## HoTe(100) (Fm-3m)/Cu2O(111) (Pn-3m) interface
r2SCAN+rVV10 results
minimum distance across the interface d_min: 2.04 Å
interface dipole: -1.26 eV

## Na3AgO2(110) (Ibam)/BaZrO3(100) (Pm-3m) interface
r2SCAN+rVV10 results
interfacial work of separation: 1.91 J m-2
minimum distance across the interface d_min: 1.99 Å
interface dipole: -1.84 eV

## TiGe2(010) (Fddd)/Nb2O5(100) (C2/c) interface, coincidence cell 2
r2SCAN+rVV10 results
remark: this method failed a lab check: work of separation
interfacial work of separation: 1.15 J m-2

## Cu2SiSe3(010) (Cc)/ZnAs(010) (Pbca) interface
r2SCAN+rVV10 results
interfacial work of separation: 0.790 J m-2
minimum distance across the interface d_min: 2.31 Å
interface dipole: 0.294 eV

## NbAu2(11-20) (P6/mmm)/WC(10-10) (P-6m2) interface
r2SCAN+rVV10 results
interfacial work of separation: 4.05 J m-2
minimum distance across the interface d_min: 1.99 Å
contact potential difference V_CPD: -0.356 eV

## Tm2O2S(0001) (P-3m1)/Cs2PtCl6(111) (Fm-3m) stack
r2SCAN+rVV10 with HSE06 band edges results
remark: 4f levels left out
band offset VBM(Tm2O2S) − VBM(Cs2PtCl6): 2.10 eV
band offset CBM(Tm2O2S) − CBM(Cs2PtCl6): 3.08 eV

## AlP(110) contacted by WSi2
r2SCAN with HSE06 band edges results
remark: this method failed a lab check: a barrier's change between two contacts on one III–V crystal; this method failed a lab check: a barrier's change between two nitrides or other such compounds on Si or Ge
n-type SBH: 0.744 eV
p-type SBH: 1.51 eV

## Ge2ON2(110) (Cmc21)/MoS2(0001) (P63/mmc) interface
r2SCAN+rVV10 results
interfacial work of separation: 0.333 J m-2
minimum distance across the interface d_min: 2.70 Å
interface dipole: 0.666 eV